Relaxed structures from a DFT study of these cases:
- a layer of atomic O on the Si-terminated hexagonal MoSi2(10-11) surface; 9.8 O atoms/nm²
- subsurface interstitial O under the Si-terminated hexagonal MoSi2(10-11) surface
- inward diffusion of O at the Si-terminated hexagonal MoSi2(10-11) surface
- outward diffusion of O at the Si-terminated hexagonal MoSi2(10-11) surface
- the transition state for diffusion of O into the Si-terminated hexagonal MoSi2(10-11) surface

They can include metastable forms, forms that only their symmetry keeps from distorting, and reference structures, such as a clean host or a free molecule. Many lattices were held, and may come from another functional. Learned potentials proposed many of the starting structures, and made any amorphous part.

A slab (18 Mo, 7 O and 40 Si atoms), relaxed in rev-vdW-DF2 with the first 18 atoms held:
65
Lattice="8.0505 0 0 -2.6412 8.8361 0 0 0 23.8" pbc="T T F"
Si 4.406 2.539 5.5
Si 6.859 3.272 5.518
Si 3.085 6.957 5.5
Si 5.538 7.69 5.518
Si 1.932 0.578 6.096
Si 0.611 4.996 6.096
Mo 4.406 0.114 6.648
Si 6.879 0.835 6.639
Mo 3.085 4.532 6.648
Si 5.559 5.253 6.639
Mo 0.622 2.592 7.217
Mo -0.699 7.01 7.217
Si 3.085 2.107 7.795
Mo 5.548 2.862 7.786
Si 1.764 6.525 7.795
Mo 4.228 7.28 7.786
Si 0.632 0.189 8.338
Si -0.689 4.607 8.338
Si 5.479 0.453 8.9
Si 1.781 4.186 8.85
Si 4.196 4.899 8.896
Si 0.43 8.59 8.877
Si 7.271 2.1 9.444
Si 6.003 6.611 9.502
Mo 1.752 1.729 10.094
Si 4.231 2.43 10.072
Mo 0.433 6.151 10.061
Si 2.907 6.865 10.064
Mo 5.982 4.204 10.641
Mo 4.663 8.632 10.606
Si 0.341 3.69 10.899
Mo 4.212 0.045 11.222
Mo 2.89 4.483 11.184
Si -0.891 8.133 11.237
Si 4.678 6.199 11.743
Si 6.02 1.784 11.798
Si -0.933 5.802 12.34
Si 0.4 1.314 12.35
O 1.038 4.014 12.418
Si 1.522 6.552 12.434
Si 2.879 2.013 12.461
Si 4.603 3.795 13.027
Si 3.318 8.218 13.113
Mo -2.244 7.749 13.35
Mo -0.937 3.366 13.466
Si 0.234 8.508 13.633
Si 1.719 3.996 14.008
Mo 4.747 1.35 14.069
Mo 3.395 5.803 14.12
Mo 1.432 1.545 14.602
Si 5.815 5.465 14.559
Mo 0.144 6.151 14.648
Si 7.168 0.892 14.684
Si 1.96 7.786 15.364
Si 6.158 2.93 15.703
Si -1.39 7.958 15.812
O 4.536 2.943 16.176
Si 3.384 4.22 16.169
Si 0.41 4.294 16.292
Si 3.981 6.705 16.522
O 1.887 3.44 16.583
O -0.832 3.338 16.929
O 5.439 7.412 16.878
O 2.771 7.815 16.861
O 3.77 5.279 17.401

A slab (18 Mo, 7 O and 40 Si atoms), relaxed in rev-vdW-DF2 with the first 18 atoms held:
65
Lattice="8.0505 0 0 -2.6412 8.8361 0 0 0 23.8" pbc="T T F"
Si 4.406 2.539 5.5
Si 6.859 3.272 5.518
Si 3.085 6.957 5.5
Si 5.538 7.69 5.518
Si 1.932 0.578 6.096
Si 0.611 4.996 6.096
Mo 4.406 0.114 6.648
Si 6.879 0.835 6.639
Mo 3.085 4.532 6.648
Si 5.559 5.253 6.639
Mo 0.622 2.592 7.217
Mo -0.699 7.01 7.217
Si 3.085 2.107 7.795
Mo 5.548 2.862 7.786
Si 1.764 6.525 7.795
Mo 4.228 7.28 7.786
Si 0.632 0.189 8.338
Si -0.689 4.607 8.338
Si 5.496 0.491 8.898
Si 1.744 4.169 8.881
Si 4.171 4.895 8.898
Si 0.427 8.596 8.873
Si 7.316 2.195 9.519
Si 5.991 6.6 9.49
Si 2.87 6.869 10.04
Mo 1.736 1.719 10.079
Si 4.198 2.441 10.063
Mo 0.411 6.132 10.071
Mo 5.984 4.191 10.598
Mo 4.651 8.627 10.606
Mo 4.167 0.055 11.182
Mo 2.861 4.45 11.191
Si -0.926 8.124 11.221
Si 0.413 3.715 11.292
Si 4.634 6.166 11.681
Si 5.953 1.784 11.768
Si 0.328 1.352 12.301
Si -0.975 5.764 12.293
Si 1.438 6.508 12.376
Si 2.778 2.089 12.468
Si 3.238 8.181 13.037
Si 4.492 3.74 13.124
Mo 5.705 7.687 13.324
Mo 7.034 3.362 13.384
Si 0.165 8.511 13.584
Si 1.5 3.982 13.847
Mo 3.233 5.825 13.924
Mo 4.731 1.352 14.078
Si 5.745 5.367 14.439
Si 7.067 0.9 14.537
Mo 0.062 6.168 14.518
Mo 1.308 1.513 14.564
Si 1.882 7.835 15.281
Si -1.504 7.936 15.758
O 3.491 5.469 16.036
Si 5.506 2.702 16.116
Si 0.592 2.862 16.427
O 2.691 7.85 16.807
O 7.031 3.019 16.891
O 5.368 7.369 16.947
Si 3.87 6.769 17.112
O 4.387 3.282 17.243
Si 3.196 4.394 17.314
O 1.639 3.845 17.356
O 3.56 5.67 18.348

A slab (18 Mo, 7 O and 40 Si atoms), relaxed in rev-vdW-DF2 with the first 18 atoms held:
65
Lattice="8.0505 0 0 -2.6412 8.8361 0 0 0 23.8" pbc="T T F"
Si 4.406 2.539 5.5
Si 6.859 3.272 5.518
Si 3.085 6.957 5.5
Si 5.538 7.69 5.518
Si 1.932 0.578 6.096
Si 0.611 4.996 6.096
Mo 4.406 0.114 6.648
Si 6.879 0.835 6.639
Mo 3.085 4.532 6.648
Si 5.559 5.253 6.639
Mo 0.622 2.592 7.217
Mo -0.699 7.01 7.217
Si 3.085 2.107 7.795
Mo 5.548 2.862 7.786
Si 1.764 6.525 7.795
Mo 4.228 7.28 7.786
Si 0.632 0.189 8.338
Si -0.689 4.607 8.338
Si 5.492 0.487 8.901
Si 1.748 4.169 8.878
Si 4.172 4.896 8.895
Si 0.425 8.594 8.875
Si 7.309 2.187 9.514
Si 5.992 6.603 9.493
Si 2.871 6.868 10.041
Mo 1.733 1.717 10.081
Si 4.195 2.438 10.062
Mo 0.413 6.133 10.069
Mo 5.973 4.196 10.598
Mo 4.653 8.627 10.601
Mo 4.167 0.053 11.188
Mo 2.86 4.448 11.188
Si -0.917 8.13 11.23
Si 0.402 3.703 11.266
Si 4.628 6.179 11.686
Si 5.956 1.77 11.764
Si 0.344 1.346 12.312
Si -0.966 5.759 12.273
Si 1.423 6.532 12.384
Si 2.782 2.053 12.464
Si 4.503 3.713 13.128
Si 3.244 8.181 13.054
Mo 5.71 7.722 13.326
Mo 7.056 3.313 13.38
Si 1.525 3.994 13.663
Si 0.107 8.502 13.684
Mo 3.221 5.814 13.911
Mo 4.71 1.323 14.077
Si 5.708 5.443 14.356
Si 7.097 0.898 14.595
Mo 1.319 1.624 14.577
Mo 0.02 6.048 14.551
Si 1.862 7.734 15.262
Si -1.63 7.786 15.824
Si 0.114 3.878 15.969
O 3.484 5.346 16
Si 5.293 2.564 16.135
O 6.733 3.242 16.695
O 2.625 7.741 16.801
O 1.502 3.629 17.01
O 5.271 7.192 17.029
Si 3.758 6.617 17.131
O 4.156 3.095 17.249
Si 3.008 4.249 17.212
O 3.303 5.497 18.307

A slab (18 Mo, 7 O and 40 Si atoms), relaxed in rev-vdW-DF2 with the first 18 atoms held:
65
Lattice="8.0505 0 0 -2.6412 8.8361 0 0 0 23.8" pbc="T T F"
Si 4.406 2.539 5.5
Si 6.859 3.272 5.518
Si 3.085 6.957 5.5
Si 5.538 7.69 5.518
Si 1.932 0.578 6.096
Si 0.611 4.996 6.096
Mo 4.406 0.114 6.648
Si 6.879 0.835 6.639
Mo 3.085 4.532 6.648
Si 5.559 5.253 6.639
Mo 0.622 2.592 7.217
Mo -0.699 7.01 7.217
Si 3.085 2.107 7.795
Mo 5.548 2.862 7.786
Si 1.764 6.525 7.795
Mo 4.228 7.28 7.786
Si 0.632 0.189 8.338
Si -0.689 4.607 8.338
Si 5.495 0.478 8.903
Si 1.751 4.171 8.87
Si 4.175 4.896 8.892
Si 0.425 8.594 8.875
Si 7.308 2.181 9.504
Si 5.991 6.605 9.496
Si 2.881 6.862 10.042
Mo 1.733 1.718 10.077
Si 4.198 2.444 10.053
Mo 0.411 6.139 10.071
Mo 5.973 4.207 10.596
Mo 4.66 8.618 10.62
Mo 4.17 0.046 11.19
Si 0.395 3.708 11.229
Mo 2.86 4.451 11.174
Si -0.919 8.132 11.251
Si 4.64 6.192 11.727
Si 5.952 1.765 11.754
Si 0.353 1.354 12.299
Si -0.942 5.772 12.274
Si 2.786 2.019 12.436
Si 1.443 6.555 12.373
Si 4.479 3.668 13.075
Si 3.261 8.172 13.071
Mo -0.983 3.314 13.361
Mo -2.307 7.766 13.41
Si 1.517 4.021 13.533
Si 0.104 8.511 13.732
Mo 3.209 5.787 13.922
Mo 4.694 1.299 14.078
Si 5.679 5.328 14.263
Si 7.126 0.938 14.579
Mo 1.368 1.743 14.557
Mo 0.008 6.018 14.585
Si 1.891 7.689 15.257
Si -0.088 3.81 15.878
Si -1.855 7.08 15.89
O 3.331 5.121 15.972
Si 5.218 2.47 16.14
O 1.411 3.223 16.676
O 6.623 3.179 16.746
O 2.558 7.59 16.852
Si 2.833 3.96 17.101
Si 3.525 6.326 17.17
O 5.109 6.749 17.17
O 4.048 2.895 17.274
O 2.935 5.183 18.259

A slab (18 Mo, 7 O and 40 Si atoms), relaxed in rev-vdW-DF2 with the first 18 atoms held:
65
Lattice="8.0505 0 0 -2.6412 8.8361 0 0 0 23.8" pbc="T T F"
Si 4.406 2.539 5.5
Si 6.859 3.272 5.518
Si 3.085 6.957 5.5
Si 5.538 7.69 5.518
Si 1.932 0.578 6.096
Si 0.611 4.996 6.096
Mo 4.406 0.114 6.648
Si 6.879 0.835 6.639
Mo 3.085 4.532 6.648
Si 5.559 5.253 6.639
Mo 0.622 2.592 7.217
Mo -0.699 7.01 7.217
Si 3.085 2.107 7.795
Mo 5.548 2.862 7.786
Si 1.764 6.525 7.795
Mo 4.228 7.28 7.786
Si 0.632 0.189 8.338
Si -0.689 4.607 8.338
Si 5.492 0.481 8.899
Si 1.748 4.171 8.88
Si 4.175 4.894 8.898
Si 0.426 8.594 8.869
Si 7.307 2.183 9.508
Si 5.987 6.604 9.498
Si 2.878 6.862 10.049
Mo 1.73 1.722 10.083
Si 4.2 2.436 10.06
Mo 0.406 6.132 10.062
Mo 5.968 4.202 10.609
Mo 4.657 8.631 10.597
Mo 4.169 0.032 11.165
Si 0.397 3.712 11.248
Mo 2.858 4.457 11.203
Si -0.929 8.143 11.227
Si 4.651 6.181 11.696
Si 5.954 1.778 11.761
Si 0.329 1.365 12.331
Si -0.947 5.783 12.281
Si 2.776 2.096 12.434
Si 1.427 6.535 12.38
Si 3.262 8.147 13.021
Si 4.534 3.757 13.133
Mo 5.739 7.728 13.336
Mo -0.981 3.393 13.383
Si 1.502 3.975 13.59
Si 0.121 8.485 13.598
Mo 4.637 1.294 13.962
Mo 3.126 5.733 14.006
Si 5.793 5.492 14.49
Si 7.031 0.871 14.631
Mo 1.284 1.577 14.634
Mo 0.106 6.159 14.565
Si 1.97 7.834 15.186
O 4.591 5.571 15.7
Si -0.469 3.285 15.822
Si -1.438 7.948 15.854
Si 4.68 2.591 15.976
Si 2.346 4.631 16.305
O 3.12 7.993 16.447
O 3.235 3.203 16.572
O 0.675 4.339 16.582
O 6.095 3.189 16.704
Si 4.088 6.716 16.848
O 5.546 7.408 17.163
O 2.984 5.659 17.521

A slab (18 Mo, 7 O and 40 Si atoms), relaxed in rev-vdW-DF2 with the first 18 atoms held:
65
Lattice="8.0505 0 0 -2.6412 8.8361 0 0 0 23.8" pbc="T T F"
Si 4.406 2.539 5.5
Si 6.859 3.272 5.518
Si 3.085 6.957 5.5
Si 5.538 7.69 5.518
Si 1.932 0.578 6.096
Si 0.611 4.996 6.096
Mo 4.406 0.114 6.648
Si 6.879 0.835 6.639
Mo 3.085 4.532 6.648
Si 5.559 5.253 6.639
Mo 0.622 2.592 7.217
Mo -0.699 7.01 7.217
Si 3.085 2.107 7.795
Mo 5.548 2.862 7.786
Si 1.764 6.525 7.795
Mo 4.228 7.28 7.786
Si 0.632 0.189 8.338
Si -0.689 4.607 8.338
Si 5.494 0.484 8.9
Si 1.744 4.173 8.868
Si 4.172 4.893 8.894
Si 0.429 8.594 8.883
Si 7.307 2.181 9.509
Si 5.985 6.598 9.493
Mo 1.732 1.721 10.085
Si 4.2 2.427 10.065
Mo 0.412 6.145 10.054
Si 2.877 6.871 10.055
Mo 5.971 4.196 10.608
Mo 4.658 8.634 10.594
Mo 4.188 0.043 11.22
Mo 2.836 4.459 11.165
Si -0.919 8.137 11.208
Si 0.39 3.697 11.254
Si 4.638 6.184 11.699
Si 5.957 1.755 11.791
Si -0.918 5.787 12.248
Si 0.32 1.332 12.331
Si 1.5 6.501 12.394
Si 2.761 2.087 12.46
Si 4.555 3.779 12.945
Si 3.226 8.164 13.172
Mo 5.71 7.723 13.317
Mo 7.036 3.329 13.427
Si 1.533 4.003 13.563
Si 0.098 8.491 13.593
Mo 4.624 1.345 14.069
Mo 3.276 5.702 14.143
Si 5.885 5.52 14.396
Mo 0.118 6.107 14.501
Mo 1.25 1.579 14.599
Si 7.018 0.913 14.727
Si 1.775 7.808 15.363
O 4.972 4.884 15.649
Si 5.5 3.188 15.72
Si -1.788 7.912 15.814
Si -0.062 4.006 15.901
Si 2.807 4.073 16.123
O 3.936 2.741 16.191
O 1.382 3.144 16.365
Si 3.577 6.587 16.604
O 6.728 3.333 16.836
O 5.076 7.27 16.879
O 2.444 7.779 16.919
O 3.099 5.156 17.381

A slab (18 Mo, 7 O and 40 Si atoms), relaxed in rev-vdW-DF2 with the first 18 atoms held:
65
Lattice="8.0505 0 0 -2.6412 8.8361 0 0 0 23.8" pbc="T T F"
Si 4.406 2.539 5.5
Si 6.859 3.272 5.518
Si 3.085 6.957 5.5
Si 5.538 7.69 5.518
Si 1.932 0.578 6.096
Si 0.611 4.996 6.096
Mo 4.406 0.114 6.648
Si 6.879 0.835 6.639
Mo 3.085 4.532 6.648
Si 5.559 5.253 6.639
Mo 0.622 2.592 7.217
Mo -0.699 7.01 7.217
Si 3.085 2.107 7.795
Mo 5.548 2.862 7.786
Si 1.764 6.525 7.795
Mo 4.228 7.28 7.786
Si 0.632 0.189 8.338
Si -0.689 4.607 8.338
Si 5.491 0.481 8.902
Si 1.747 4.172 8.863
Si 4.174 4.891 8.895
Si 0.425 8.595 8.875
Si 7.3 2.178 9.511
Si 5.987 6.604 9.495
Si 2.876 6.865 10.05
Mo 1.727 1.721 10.08
Si 4.203 2.428 10.067
Mo 0.407 6.14 10.055
Mo 5.973 4.197 10.625
Mo 4.65 8.635 10.607
Mo 4.179 0.046 11.205
Si 0.395 3.705 11.231
Mo 2.848 4.449 11.161
Si -0.921 8.142 11.223
Si 4.64 6.181 11.695
Si 5.958 1.77 11.804
Si 0.328 1.348 12.335
Si -0.928 5.783 12.262
Si 2.781 2.07 12.448
Si 1.444 6.545 12.379
Si 4.55 3.764 13.004
Si 3.254 8.176 13.102
Mo -2.311 7.733 13.326
Mo 7.028 3.348 13.475
Si 1.511 3.979 13.511
Si 0.136 8.504 13.618
Mo 3.197 5.705 13.917
Mo 4.656 1.321 14.058
Si 5.828 5.472 14.418
Mo 0.097 6.125 14.54
Mo 1.317 1.588 14.587
Si 7.121 0.771 14.724
Si 1.944 7.717 15.258
O 4.642 5.573 15.612
Si 5.921 2.837 15.677
Si 0.138 4.051 15.95
Si -1.472 7.92 15.884
O 4.282 2.917 16.094
Si 3.056 4.131 16.054
O 1.622 3.191 16.329
O 2.971 7.675 16.626
O 6.949 3.317 16.894
Si 4.104 6.523 16.904
O 5.519 7.312 17.185
O 3.278 5.155 17.437

A slab (18 Mo, 7 O and 40 Si atoms), relaxed in rev-vdW-DF2 with the first 18 atoms held:
65
Lattice="8.0505 0 0 -2.6412 8.8361 0 0 0 23.8" pbc="T T F"
Si 4.406 2.539 5.5
Si 6.859 3.272 5.518
Si 3.085 6.957 5.5
Si 5.538 7.69 5.518
Si 1.932 0.578 6.096
Si 0.611 4.996 6.096
Mo 4.406 0.114 6.648
Si 6.879 0.835 6.639
Mo 3.085 4.532 6.648
Si 5.559 5.253 6.639
Mo 0.622 2.592 7.217
Mo -0.699 7.01 7.217
Si 3.085 2.107 7.795
Mo 5.548 2.862 7.786
Si 1.764 6.525 7.795
Mo 4.228 7.28 7.786
Si 0.632 0.189 8.338
Si -0.689 4.607 8.338
Si 5.491 0.483 8.899
Si 1.749 4.17 8.88
Si 4.174 4.896 8.898
Si 0.425 8.594 8.872
Si 7.311 2.185 9.504
Si 5.988 6.603 9.497
Mo 1.738 1.727 10.081
Si 4.197 2.439 10.06
Mo 0.405 6.13 10.061
Si 2.873 6.862 10.053
Mo 5.968 4.2 10.614
Mo 4.658 8.628 10.591
Mo 4.17 0.037 11.177
Mo 2.859 4.462 11.204
Si -0.922 8.133 11.221
Si 0.396 3.71 11.252
Si 5.958 1.768 11.746
Si 4.648 6.179 11.697
Si 0.346 1.348 12.305
Si -0.953 5.772 12.274
Si 1.419 6.539 12.387
Si 2.788 2.078 12.464
Si 3.266 8.149 13.038
Si 4.542 3.749 13.146
Mo -2.314 7.748 13.318
Mo -0.972 3.321 13.394
Si 1.51 3.97 13.568
Si 0.11 8.537 13.64
Mo 4.707 1.303 13.977
Mo 3.121 5.713 14.008
Si 5.715 5.529 14.465
Si 7.072 0.889 14.603
Mo 1.292 1.618 14.605
Mo 0.003 6.126 14.552
Si 1.921 7.791 15.19
O 4.555 5.663 15.695
Si -0.257 3.921 15.845
Si -1.473 7.963 15.919
Si 5.098 2.589 15.983
Si 2.648 4.356 16.321
O 1.236 3.372 16.518
O 2.989 7.937 16.512
O 3.807 3.234 16.746
O 6.467 3.278 16.689
Si 4.015 6.712 16.904
O 5.464 7.443 17.199
O 2.983 5.552 17.524

A slab (18 Mo, 7 O and 40 Si atoms), relaxed in rev-vdW-DF2 with the first 18 atoms held:
65
Lattice="8.0505 0 0 -2.6412 8.8361 0 0 0 23.8" pbc="T T F"
Si 4.406 2.539 5.5
Si 6.859 3.272 5.518
Si 3.085 6.957 5.5
Si 5.538 7.69 5.518
Si 1.932 0.578 6.096
Si 0.611 4.996 6.096
Mo 4.406 0.114 6.648
Si 6.879 0.835 6.639
Mo 3.085 4.532 6.648
Si 5.559 5.253 6.639
Mo 0.622 2.592 7.217
Mo -0.699 7.01 7.217
Si 3.085 2.107 7.795
Mo 5.548 2.862 7.786
Si 1.764 6.525 7.795
Mo 4.228 7.28 7.786
Si 0.632 0.189 8.338
Si -0.689 4.607 8.338
Si 5.491 0.484 8.897
Si 1.742 4.179 8.87
Si 4.173 4.891 8.897
Si 0.429 8.59 8.874
Si 7.312 2.191 9.502
Si 5.98 6.594 9.502
Mo 1.739 1.72 10.069
Si 4.194 2.44 10.053
Mo 0.394 6.13 10.068
Si 2.866 6.865 10.051
Mo 4.652 8.631 10.574
Mo 5.95 4.192 10.66
Mo 4.171 0.034 11.197
Mo 2.84 4.467 11.153
Si -0.916 8.12 11.202
Si 0.407 3.713 11.254
Si 5.967 1.764 11.725
Si 4.623 6.208 11.716
Si 0.397 1.344 12.275
Si -1.01 5.747 12.34
Si 1.42 6.496 12.404
Si 2.836 2.114 12.455
Si 4.537 3.893 13.038
Si 3.258 8.166 13.043
Mo -2.32 7.791 13.301
Mo -0.856 3.243 13.409
Si 1.578 4.021 13.549
Si 0.112 8.541 13.592
Mo 4.743 1.311 13.983
Mo 3.253 5.799 14.117
Si 7.168 0.859 14.58
Mo 1.372 1.662 14.601
O 5.369 3.311 14.573
Mo -0.053 6.076 14.552
Si 5.593 5.854 14.84
Si 1.765 7.743 15.213
Si -1.652 8.109 15.849
Si -0.085 3.899 15.884
Si 5.322 2.52 16.152
Si 2.895 4.318 16.282
O 1.467 3.316 16.397
Si 3.656 6.806 16.554
O 2.535 8.042 16.695
O 6.745 3.131 16.786
O 4.024 3.218 16.843
O 5.157 7.446 16.911
O 3.086 5.522 17.451

A slab (18 Mo, 7 O and 40 Si atoms), relaxed in rev-vdW-DF2 with the first 18 atoms held:
65
Lattice="8.0505 0 0 -2.6412 8.8361 0 0 0 23.8" pbc="T T F"
Si 4.406 2.539 5.5
Si 6.859 3.272 5.518
Si 3.085 6.957 5.5
Si 5.538 7.69 5.518
Si 1.932 0.578 6.096
Si 0.611 4.996 6.096
Mo 4.406 0.114 6.648
Si 6.879 0.835 6.639
Mo 3.085 4.532 6.648
Si 5.559 5.253 6.639
Mo 0.622 2.592 7.217
Mo -0.699 7.01 7.217
Si 3.085 2.107 7.795
Mo 5.548 2.862 7.786
Si 1.764 6.525 7.795
Mo 4.228 7.28 7.786
Si 0.632 0.189 8.338
Si -0.689 4.607 8.338
Si 5.495 0.483 8.9
Si 1.74 4.176 8.86
Si 4.171 4.9 8.891
Si 0.426 8.589 8.89
Si 7.32 2.185 9.498
Si 5.986 6.604 9.502
Mo 1.739 1.71 10.085
Si 4.194 2.43 10.053
Mo 0.402 6.139 10.07
Si 2.866 6.87 10.054
Mo 5.976 4.197 10.604
Mo 4.651 8.63 10.587
Mo 2.829 4.466 11.142
Mo 4.18 0.039 11.232
Si 0.406 3.699 11.244
Si -0.922 8.126 11.242
Si 5.995 1.749 11.73
Si 4.614 6.218 11.722
Si 0.373 1.333 12.33
Si -1.005 5.756 12.311
Si 1.426 6.481 12.421
Si 2.795 2.083 12.474
Si 4.55 3.826 12.827
Si 3.253 8.177 13.13
Mo 5.731 7.745 13.34
Mo 7.068 3.281 13.391
Si 1.537 3.997 13.574
Si 0.142 8.536 13.66
Mo 4.755 1.421 14.013
Mo 3.269 5.737 14.104
Si 7.169 0.872 14.645
Mo 1.385 1.621 14.616
Si 5.631 5.341 14.623
Mo -0.049 6.024 14.566
O 5.585 3.348 14.955
Si 1.792 7.629 15.258
Si -1.561 7.941 15.831
Si 0.067 3.914 16.036
Si 3.081 4.19 16.336
Si 5.573 2.477 16.394
O 1.611 3.265 16.441
Si 3.762 6.714 16.501
O 2.621 7.944 16.691
O 5.246 7.359 16.872
O 4.167 3.075 17.002
O 6.999 3.104 17.034
O 3.243 5.439 17.45

A slab (18 Mo, 7 O and 40 Si atoms), relaxed in rev-vdW-DF2 with the first 18 atoms held:
65
Lattice="8.0505 0 0 -2.6412 8.8361 0 0 0 23.8" pbc="T T F"
Si 4.406 2.539 5.5
Si 6.859 3.272 5.518
Si 3.085 6.957 5.5
Si 5.538 7.69 5.518
Si 1.932 0.578 6.096
Si 0.611 4.996 6.096
Mo 4.406 0.114 6.648
Si 6.879 0.835 6.639
Mo 3.085 4.532 6.648
Si 5.559 5.253 6.639
Mo 0.622 2.592 7.217
Mo -0.699 7.01 7.217
Si 3.085 2.107 7.795
Mo 5.548 2.862 7.786
Si 1.764 6.525 7.795
Mo 4.228 7.28 7.786
Si 0.632 0.189 8.338
Si -0.689 4.607 8.338
Si 5.488 0.48 8.902
Si 1.747 4.175 8.866
Si 4.178 4.897 8.891
Si 0.424 8.594 8.875
Si 7.299 2.175 9.506
Si 5.987 6.603 9.508
Si 2.876 6.866 10.047
Mo 1.729 1.72 10.071
Si 4.201 2.438 10.059
Mo 0.409 6.136 10.062
Mo 5.97 4.196 10.629
Mo 4.649 8.63 10.605
Mo 4.172 0.047 11.194
Si 0.396 3.705 11.201
Mo 2.853 4.453 11.161
Si -0.912 8.133 11.226
Si 4.615 6.2 11.729
Si 5.95 1.766 11.785
Si 0.359 1.347 12.317
Si -0.961 5.74 12.305
Si 2.812 2.076 12.427
Si 1.444 6.539 12.384
Si 4.551 3.778 13.039
Si 3.245 8.218 13.112
Mo -2.281 7.747 13.34
Mo 7.04 3.315 13.444
Si 1.531 4.022 13.455
Si 0.152 8.476 13.671
Mo 3.239 5.802 14.017
Mo 4.637 1.351 14.053
Si 5.609 5.564 14.467
Mo 0.091 6.007 14.526
Si 7.077 0.991 14.62
Mo 1.41 1.622 14.57
Si 1.801 7.692 15.325
Si 6.185 3.445 15.842
Si -1.895 8.328 15.785
Si 0.552 3.886 15.898
Si 3.366 4.151 16
O 6.126 5.164 16.035
O 4.605 2.953 16.118
O 2.017 3.12 16.297
Si 3.745 6.658 16.497
O -0.615 3.179 16.916
O 5.112 7.556 16.854
O 2.478 7.692 16.871
O 3.571 5.193 17.303
